According to harmonic transition-state theory on rev-vdW-DF2, the reaction Ru(tmm)(CO)3* → Ru(tmm)(CO)2* + CO* on Ru(10-15) precovered with 11.8 H per nm² (1.69 nm² cell, tmm: trimethylenemethane) (remark: this method missed its lab check on clean surfaces' barriers; a ligand is bound by another atom than usual; may be too fast, as any rise to the separated fragments isn't counted) has a log10(k1/s⁻¹), forward step, T = 200 °C of 12.5, a log10(k1/s⁻¹), forward step, T = 300 °C of 12.5 and a log10(k1/s⁻¹), forward step, T = 400 °C of 12.6.
According to harmonic transition-state theory on RPBE//rev-vdW-DF2, the reaction BH3* + I* → BH2* + HI* on Mo(321) precovered with 6.3 I per nm² (1.11 nm² cell) (remark: the barrier may be too high, as the path starts above the reactants' lowest state; the layer rearranges into a higher form than its reference, and a lower one may exist) has a log10(kf/s⁻¹) at 200 °C, per site at unit coverages of -9.3, a log10(kf/s⁻¹) at 300 °C, per site at unit coverages of -5.3 and a log10(kf/s⁻¹) at 400 °C, per site at unit coverages of -2.5.
At the harmonic transition-state theory on optB88-vdW//rev-vdW-DF2 level, SiH3N(CH3)2* → SiH2N(CH3)2* + H* over Si-terminated NbSi2(10-12) in the presence of 7.8 CH3 per nm² (1.53 nm² cell) (remark: the same calculation in rev-vdW-DF2 missed its lab check on clean surfaces' barriers; the surface itself rearranges; may include a further rebuilding of the surface; getting through the layer probably has a higher barrier; may be too fast, as any rise to the separated fragments isn't counted) shows a log10(k1/s⁻¹), forward step, T = 200 °C of 5.1, a log10(k1/s⁻¹), forward step, T = 300 °C of 6.1, a log10(k1/s⁻¹), forward step, T = 400 °C of 6.8 and a log10(sr) at 300 °C, with sr the reactive sticking coefficient without blocking by the layer of -6.3.
At the harmonic transition-state theory on optB88-vdW//rev-vdW-DF2 level, the reaction Ir(Me-amd)(CO)2* → Ir(Me-amd)(CO)* + CO* on Ir(111) precovered with 5.0 C2H5 per nm² (1.61 nm² cell, Me-amd: N,N'-dimethylacetamidinate) (remark: the same calculation in rev-vdW-DF2 missed its lab check on clean surfaces' barriers; may be too fast, as any rise to the separated fragments isn't counted) shows a log10(k1/s⁻¹), forward step, T = 200 °C of 9.7, a log10(k1/s⁻¹), forward step, T = 300 °C of 10.4, a log10(k1/s⁻¹), forward step, T = 400 °C of 10.9 and a log10(sr) at 300 °C, with sr the reactive sticking coefficient without blocking by the layer of -0.4.
At the harmonic transition-state theory on r²SCAN+rVV10//rev-vdW-DF2 level, the cleavage of surface-bound AlH into adsorbed Al and H atoms on the Al-terminated (10-11) facet of Ni2Al3 (remark: the same calculation in rev-vdW-DF2 missed its lab check on barriers) shows a log10(k1/s⁻¹), forward step, T = 200 °C of 6.6, a log10(k1/s⁻¹), forward step, T = 300 °C of 7.8, a log10(k1/s⁻¹), forward step, T = 400 °C of 8.5 and a log10(k_rev/s⁻¹) at 300 °C, per site at unit coverages of 6.2.
At the harmonic transition-state theory on rev-vdW-DF2 level, the reaction CO* → C* + O* on Si/Ti-terminated Ti5Si3(0001) (remark: this method missed its lab check on barriers; the program warned about an electronic state) shows a log10(k1/s⁻¹), forward step, T = 200 °C of 3.5, a log10(k1/s⁻¹), forward step, T = 300 °C of 5.2, a log10(k1/s⁻¹), forward step, T = 400 °C of 6.4 and a log10 γ at 300 °C, γ = reaction probability per gas-surface collision of 0.0.
According to harmonic transition-state theory on rev-vdW-DF2, the C2H4* → CH2CH* + H* step on Al-terminated D0₂₃-ZrAl3(110) (remark: this method missed its lab check on barriers) has a log10(k1/s⁻¹), forward step, T = 200 °C of 1.1, a log10(k1/s⁻¹), forward step, T = 300 °C of 3.2, a log10(k1/s⁻¹), forward step, T = 400 °C of 4.6, a log10(k_rev/s⁻¹) at 300 °C, per site at unit coverages of 4.4 and a log10 γ at 300 °C, γ = reaction probability per gas-surface collision of -4.7.
At the harmonic transition-state theory on optB88-vdW//rev-vdW-DF2 level, Si3H8* ⟶ SiH3SiH2* + SiH3* on Co/Si-terminated CoSi(100) with a PF3 areal density of 4.3 per nm² (1.17 nm² cell) (remark: the same calculation in rev-vdW-DF2 missed its lab check on clean surfaces' barriers; only an estimate, as no saddle converged) shows a log10(k1/s⁻¹), forward step, T = 200 °C of -2.2, a log10(k1/s⁻¹), forward step, T = 300 °C of 0.4, a log10(k1/s⁻¹), forward step, T = 400 °C of 2.3, a log10(k_rev/s⁻¹) at 300 °C, per site at unit coverages of -0.4 and a log10(sr) at 300 °C, with sr the reactive sticking coefficient without blocking by the layer of -6.8.
At the harmonic transition-state theory on rev-vdW-DF2 level, loss of a C atom from CHCHCHC* to the Rh(100) surface, leaving CHCHCH* + C* (remark: this method missed its lab check on barriers) shows a log10(k1/s⁻¹), forward step, T = 200 °C of 6.0, a log10(k1/s⁻¹), forward step, T = 300 °C of 7.2, a log10(k1/s⁻¹), forward step, T = 400 °C of 8.1 and a log10(k_rev/s⁻¹) at 300 °C, per site at unit coverages of 1.5.
At the harmonic transition-state theory on r²SCAN+rVV10//rev-vdW-DF2 level, the reaction Ni(CH2CHCH2)(Cp)* → Ni(CH2CHCH2)* + (Cp)* on Ni-terminated δ-Ni2Si(100) (axes b < a < c) (remark: the same calculation in rev-vdW-DF2 missed its lab check on barriers; an adsorbate's ring lies on the surface, and has nearly left its metal; the saddle has no imaginary mode on a rigid slab) shows a log10(k1/s⁻¹), forward step, T = 200 °C of 11.0, a log10(k1/s⁻¹), forward step, T = 300 °C of 11.4 and a log10(k1/s⁻¹), forward step, T = 400 °C of 11.7.
According to harmonic transition-state theory on optB88-vdW//rev-vdW-DF2, the splitting of an adsorbed C2H4 molecule into 2 CH2 adspecies on Hf/N-terminated HfN(100) (remark: the same calculation in rev-vdW-DF2 missed its lab check on barriers) has a log10(k1/s⁻¹), forward step, T = 200 °C of -2.9, a log10(k1/s⁻¹), forward step, T = 300 °C of 0.0, a log10(k1/s⁻¹), forward step, T = 400 °C of 2.0, a log10(k_rev/s⁻¹) at 300 °C, per site at unit coverages of 5.6 and a log10 γ at 300 °C, γ = reaction probability per gas-surface collision of -6.3.
At the harmonic transition-state theory on r²SCAN+rVV10//rev-vdW-DF2 level, the reaction Al(C2H5)2(EtCp)* → Al(C2H5)(EtCp)* + C2H5* on Al-terminated RuAl(100) (remark: the same calculation in rev-vdW-DF2 missed its lab check on barriers; an adsorbate's ring lies on the surface, and has nearly left its metal) shows a log10(k1/s⁻¹), forward step, T = 200 °C of 4.1, a log10(k1/s⁻¹), forward step, T = 300 °C of 5.8 and a log10(k1/s⁻¹), forward step, T = 400 °C of 7.0.
According to harmonic transition-state theory on r²SCAN+rVV10//rev-vdW-DF2, the reaction Al(C2H5)2(Cp)* → Al(C2H5)(Cp)* + C2H5* on Al/Co-terminated CoAl(110) (remark: the same calculation in rev-vdW-DF2 missed its lab check on barriers; an adsorbate's ring lies on the surface, and has nearly left its metal; the program warned about an electronic state; the slab's lower magnetic state isn't used) has a log10(k1/s⁻¹), forward step, T = 200 °C of 13.0, a log10(k1/s⁻¹), forward step, T = 300 °C of 12.9, a log10(k1/s⁻¹), forward step, T = 400 °C of 12.9 and a log10(k_rev/s⁻¹) at 300 °C, per site at unit coverages of 8.2.
According to harmonic transition-state theory on RPBE//rev-vdW-DF2, the reaction SiH2I2* → SiH2I* + I* on Si-terminated CoSi2(111) precovered with 2.7 Me-amd per nm² (1.49 nm² cell, Me-amd: N,N'-dimethylacetamidinate) (remark: the layer has a lower arrangement that the search missed; the barrier may be too low, as DFT didn't follow the whole path; the reactant is unbound in this method, so this means little) has a log10(k1/s⁻¹), forward step, T = 200 °C of 2.2, a log10(k1/s⁻¹), forward step, T = 300 °C of 3.9 and a log10(k1/s⁻¹), forward step, T = 400 °C of 5.2.
At the harmonic transition-state theory on rev-vdW-DF2 level, the reaction Mo(cyclo[CCHCHCHCHCH])(C6H6)* → Mo(C6H6)* + cyclo[CCHCHCHCHCH]* on Mo/N-terminated β-Mo2N(001) (remark: this method missed its lab check on barriers; an adsorbate's ring lies on the surface, and has nearly left its metal; a much lower path may exist) shows a log10(k1/s⁻¹), forward step, T = 200 °C of -6.1, a log10(k1/s⁻¹), forward step, T = 300 °C of -2.8 and a log10(k1/s⁻¹), forward step, T = 400 °C of -0.5.
According to harmonic transition-state theory on rev-vdW-DF2, the reaction SiH3N(CH3)2* → N(CH3)2* + SiH3* on Si-terminated MnP-type RhSi(011) (axes b < a < c) precovered with 3.8 N(CH3)2 per nm² (1.58 nm² cell) (remark: this method missed its lab check on clean surfaces' barriers; an adsorbed state may be short-lived; it may split as it lands; the layer rearranges into a higher form than its reference, and a lower one may exist; only an estimate, as no saddle converged; may be too fast, as any rise to the separated fragments isn't counted) has a log10(k1/s⁻¹), forward step, T = 200 °C of 8.1, a log10(k1/s⁻¹), forward step, T = 300 °C of 8.5 and a log10(k1/s⁻¹), forward step, T = 400 °C of 8.9.
At the harmonic transition-state theory on rev-vdW-DF2 level, the reaction AlCl* → Al* + Cl* on Al/Rh-terminated RhAl(110) precovered with 8.9 O per nm² (1.01 nm² cell) (remark: this method missed its lab check on clean surfaces' barriers; the surface itself rearranges; the layer rearranges into a higher form than its reference, and a lower one may exist; the saddle has no imaginary mode on a rigid slab; may include a further rebuilding of the surface) shows a log10(k1/s⁻¹), forward step, T = 200 °C of -3.0, a log10(k1/s⁻¹), forward step, T = 300 °C of -0.3 and a log10(k1/s⁻¹), forward step, T = 400 °C of 1.6.
According to harmonic transition-state theory on optB88-vdW//rev-vdW-DF2, the ligand detachment step Pt(CH3C(O)CHC(CH2)O)(CH3COCHCOCH3)* → Pt(CH3COCHCOCH3)* + CH3C(O)CHC(CH2)O* on Pt(111) (acac: acetylacetonate) (remark: the same calculation in rev-vdW-DF2 missed its lab check on barriers; DFT didn't follow the whole path; the saddle is mainly another motion than the bond's breaking) has a log10(k1/s⁻¹), forward step, T = 200 °C of 4.1, a log10(k1/s⁻¹), forward step, T = 300 °C of 6.1, a log10(k1/s⁻¹), forward step, T = 400 °C of 7.5 and a log10(k_rev/s⁻¹) at 300 °C, per site at unit coverages of 7.9.
At the harmonic transition-state theory on rev-vdW-DF2 level, the reaction SiH2CH3* → SiHCH3* + H* on Ni/Si-terminated NiSi(010) (axes b < a < c) (remark: this method missed its lab check on barriers; a bond is so stretched that an adsorbate may be little more than its pieces; the path may not begin at the reactant's pose; no saddle, as the path falls straight to the products) shows a log10(k1/s⁻¹), forward step, T = 200 °C of 12.3, a log10(k1/s⁻¹), forward step, T = 300 °C of 12.5 and a log10(k1/s⁻¹), forward step, T = 400 °C of 12.6.
According to harmonic transition-state theory on r²SCAN+rVV10//rev-vdW-DF2, the reaction NiO(iPr-dad)* → NiO* + iPr-dad* on Ni(111) (iPr-dad: 1,4-diisopropyl-1,4-diazabutadiene) (remark: the same calculation in rev-vdW-DF2 missed its lab check on barriers; its magnetic state may differ from rev-vdW-DF2's) has a log10(k1/s⁻¹), forward step, T = 200 °C of 2.8, a log10(k1/s⁻¹), forward step, T = 300 °C of 4.5 and a log10(k1/s⁻¹), forward step, T = 400 °C of 5.8.
At the harmonic transition-state theory on rev-vdW-DF2 level, the dissociation of adsorbed Si3H8 into adsorbed SiH3SiH2SiH2 and H on the Br-covered, Si-terminated Mo3Si(110) surface (7.4 Br nm⁻²) (1.35 nm² cell) (remark: this method missed its lab check on clean surfaces' barriers; it may split as it lands; the layer rearranges into a higher form than its reference, and a lower one may exist; only an estimate, as no saddle converged) shows a log10(k1/s⁻¹), forward step, T = 200 °C of 0.1, a log10(k1/s⁻¹), forward step, T = 300 °C of 1.9 and a log10(k1/s⁻¹), forward step, T = 400 °C of 3.2.
According to harmonic transition-state theory on r²SCAN+rVV10//rev-vdW-DF2, the surface reaction MoF6* + SiH3* → MoF5* + SiH3F* on an Mo/Si-terminated (110) slab of tetragonal MoSi2 (remark: the same calculation in rev-vdW-DF2 missed its lab check on barriers; only an estimate, as no saddle converged) has a log10(kf/s⁻¹) at 200 °C, per site at unit coverages of 8.4, a log10(kf/s⁻¹) at 300 °C, per site at unit coverages of 9.2, a log10(kf/s⁻¹) at 400 °C, per site at unit coverages of 9.7 and a log10(k_rev/s⁻¹) at 300 °C, per site at unit coverages of -8.1.
At the harmonic transition-state theory on r²SCAN+rVV10//rev-vdW-DF2 level, the reaction Al(acac)* → Al* + acac* on Al/Cu-terminated θ-CuAl2(101) (acac: acetylacetonate) (remark: the same calculation in rev-vdW-DF2 missed its lab check on barriers; DFT didn't follow the whole path) shows a log10(k1/s⁻¹), forward step, T = 200 °C of 3.5, a log10(k1/s⁻¹), forward step, T = 300 °C of 5.3, a log10(k1/s⁻¹), forward step, T = 400 °C of 6.6 and a log10(k_rev/s⁻¹) at 300 °C, per site at unit coverages of 5.5.
At the harmonic transition-state theory on optB88-vdW//rev-vdW-DF2 level, the reaction ScCl3* + SiH3* → ScCl2* + SiH3Cl* on Sc/Si-terminated ScSi(010) (axes c < a < b) (remark: the same calculation in rev-vdW-DF2 missed its lab check on barriers; no saddle was found on the path) shows a log10(kf/s⁻¹) at 200 °C, per site at unit coverages of -13.4, a log10(kf/s⁻¹) at 300 °C, per site at unit coverages of -8.8, a log10(kf/s⁻¹) at 400 °C, per site at unit coverages of -5.5 and a log10(k_rev/s⁻¹) at 300 °C, per site at unit coverages of 11.1.
According to harmonic transition-state theory on rev-vdW-DF2, *CNH2 → *CNH + *H on NiAl(100) (Al-terminated) (remark: this method missed its lab check on barriers) has a log10(k1/s⁻¹), forward step, T = 200 °C of 4.9, a log10(k1/s⁻¹), forward step, T = 300 °C of 6.3, a log10(k1/s⁻¹), forward step, T = 400 °C of 7.3 and a log10(k_rev/s⁻¹) at 300 °C, per site at unit coverages of -3.4.
At the harmonic transition-state theory on RPBE//rev-vdW-DF2 level, the step in which adsorbed CH3NC(CH3)O and adsorbed O react to give adsorbed CH3C(O)NCH2 and adsorbed OH on Co(0001) shows a log10(kf/s⁻¹) at 200 °C, per site at unit coverages of -0.7, a log10(kf/s⁻¹) at 300 °C, per site at unit coverages of 1.6, a log10(kf/s⁻¹) at 400 °C, per site at unit coverages of 3.3 and a log10(k_rev/s⁻¹) at 300 °C, per site at unit coverages of 5.3.
At the harmonic transition-state theory on optB88-vdW//rev-vdW-DF2 level, the reaction AlH3(N(CH3)3)* → AlH2(N(CH3)3)* + H* on Al-terminated Al3Ta(110) precovered with 17.2 Al per nm² (1.4 nm² cell) (remark: the same calculation in rev-vdW-DF2 missed its lab check on clean surfaces' barriers; may be too fast, as any rise to the separated fragments isn't counted) shows a log10(k1/s⁻¹), forward step, T = 200 °C of 10.2, a log10(k1/s⁻¹), forward step, T = 300 °C of 10.7, a log10(k1/s⁻¹), forward step, T = 400 °C of 11.1 and a log10 γ at 300 °C, γ = reaction probability per gas-surface collision of -0.9.
At the harmonic transition-state theory on RPBE//rev-vdW-DF2 level, Ti(CH3)Cl2* → Ti(CH3)Cl* + Cl* on C49 TiSi2(021) (Si-terminated, a < c < b setting) (remark: the surface itself rearranges; the saddle has no imaginary mode on a rigid slab; the barrier may be far too high, as the path may not begin at the reactant's lowest pose; the saddle is mainly another motion than the bond's breaking) shows a log10(k1/s⁻¹), forward step, T = 200 °C of 7.4, a log10(k1/s⁻¹), forward step, T = 300 °C of 8.4 and a log10(k1/s⁻¹), forward step, T = 400 °C of 9.0.
According to harmonic transition-state theory on optB88-vdW//rev-vdW-DF2, the dissociation of adsorbed SiI3OCH3 to adsorbed CH3O and SiI3 on Si-terminated HfSi(210) (lattice constants b < c < a) (remark: the same calculation in rev-vdW-DF2 missed its lab check on barriers; an adsorbate has partly split; the path may rise further; it probably has a faster way to split; only an estimate, as no saddle converged) has a log10(k1/s⁻¹), forward step, T = 200 °C of 9.4, a log10(k1/s⁻¹), forward step, T = 300 °C of 9.8, a log10(k1/s⁻¹), forward step, T = 400 °C of 10.1 and a log10(k_rev/s⁻¹) at 300 °C, per site at unit coverages of 3.8.
At the harmonic transition-state theory on r²SCAN+rVV10//rev-vdW-DF2 level, SiH3Cl* scission to SiH3* + Cl* on Si-terminated IrSi (011) (axis convention b < a < c) precovered by 5.1 F nm⁻² (1.57 nm² cell) (remark: the same calculation in rev-vdW-DF2 missed its lab check on clean surfaces' barriers; it may split as it lands) shows a log10(k1/s⁻¹), forward step, T = 200 °C of -5.7, a log10(k1/s⁻¹), forward step, T = 300 °C of -2.6 and a log10(k1/s⁻¹), forward step, T = 400 °C of -0.4.